ordered Ba0.25Ca0.75Ge2 (No. 155) (uniaxially strained by -3% along [0001]) was studied in LDA, where its volume equals 23.2 Å³ per atom.
Within PET-OMAD-S (machine-learned potential), Ti2GaN (No. 166) (under an applied pressure of 20 GPa) is found to have a volume of 11.4 Å³ per atom.
ordered Ba0.2Sr0.6Ca0.2Te (No. 8) was studied in r2SCAN, where its volume equals 37.9 Å³ per atom.
AgAuAl2O4 (P-6m2) (+2% uniaxial strain along [0001]) was studied in PBEsol, where its volume equals 11.1 Å³ per atom.